Ga_i^{0} in Ga2S2Te (I41md) (30-atom supercell, elemental reference states) was studied in BLYP (remark: doubtful: it includes the strain energy of another functional's geometry), where its formation energy equals 1.78 eV. Within EAM (force field), the (110) surface of Fe2CoAu (Pmmm) (8.5 Å film) is found to have a surface energy of 1.43 J/m². Within DFT-PBE, Ta2VC3 (Immm) is found to have a density of states within about 0.2 eV of the Fermi level of 0.429 states/eV per atom. Within DFT-PBE, a two-dimensional (2D) nanosheet of Ge3H (Br-terminated in place of the outermost H) is found to have a work function of 5.38 eV. Within DFT-PBEsol, the (0001) surface of hexagonal La2O3 (P-3m1) (6.0 Å film) is found to have an ionization energy of 5.62 eV. Within rev-vdW-DF2, Se_S^{0} (next to 3 Zr) in ZrPtS2Se2 (P3m1) (supercell of 24 atoms) is found to have a density of states within about 0.4 eV of the Fermi level of 0.145 states/eV per atom. Within DFT-PBE, GeHf4SnN8 (Pm) is found to have a computed band gap of 1.21 eV. BeCo (110) (Pm-3m) (11.0 Å thick film) was studied in DFT-PBEsol (remark: doubtful: it includes the strain energy of another functional's geometry), where its surface energy equals 3.04 J/m². Within DFT-PBEsol, NiSi (010) (Pmmn) (9.8 Å thick film) is found to have a work function of 4.99 eV. When NiSi (Pnma) is measured, the work function is 4.82 eV. Within DFT-r2SCAN, P_S (next to 2 Cd and 4 Mg) in MgCdS2 (P4/mmm) (1 of 16 replaced) is found to have a lattice constant a of 3.792 Å, a lattice constant c of 5.333 Å, a mean distance from the doped site to its 6 nearest neighbours of 2.653 Å and a change in volume per atom of 0.170 %. Within DFT-r2SCAN, the (11-20) surface of hexagonal-diamond Ge (P63/mmc) (10.0 Å film, hydrogen-capped) is found to have an ionization energy of 4.64 eV. ZnSnO3 (001) (C2/m) (22.9 Å thick film) was studied in WC, where its electron affinity equals 6.08 eV. Within DFT (LDA), C_N (next to 1 Al and 5 Ga) in Ga3AlN4 (Cmmm) (25% C doping) (remark: doubtful) is found to have a net spin moment of the cell of 0.065 μB and a largest spin moment on one atom of 0.031 μB. Within DFT-PBEsol, V_Mg^{0} in MgZn3O4 (P3m1) (biaxially strained by -2% in the (0001) plane, cell of 32 atoms) is found to have a mean outward shift of the defect site's first shell of neighbours of 0.168 Å and a largest shift of a host atom of 0.189 Å. Within HSE06@PBE, the (11-20) surface of NaInS2 (R-3m) (5.7 Å film) is found to have an ionization energy of 5.63 eV. CaC2-type YC2 (100) (3.6 Å thick film) was studied in DFT-PBEsol, where its work function equals 3.63 eV.